PBE run on GaBP2 (space group P-4m2) (remark: doubtful: the cell and its end members may not have kept one structure) finished: alloy formation enthalpy from the F-43m parent compounds GaP and BP = 233.0 meV/atom